According to harmonic transition-state theory on r2SCAN+rVV10//rev-vdW-DF2, the reaction CH3OH* → CH3O* + H* on Si-terminated HfSi(210) (axes b < c < a) (remark: the same calculation in rev-vdW-DF2 missed its lab check on barriers) has a base-10 logarithm of the forward reaction rate constant in s⁻¹ at 200 °C of 8.3, a base-10 logarithm of the forward reaction rate constant in s⁻¹ at 300 °C of 9.1, a base-10 logarithm of the forward reaction rate constant in s⁻¹ at 400 °C of 9.7, a log10 of the site-normalized backward rate constant in s⁻¹ at unit coverages, 300 °C of 2.8 and a log10 of the reaction probability per incident gas molecule at 300 °C of 0.0.